Calculated properties

With PBEsol+U+SOC, we obtain for NaNiCl3 (R-3) (remark: doubtful) a hole mass (harmonic mean over directions) of 2.501 m_e.

Calculations on Cu3Sc2AlO6 (C2/m) with r2SCAN (remark: doubtful) yield a hole mass (harmonic mean over directions) of 2.852 m_e.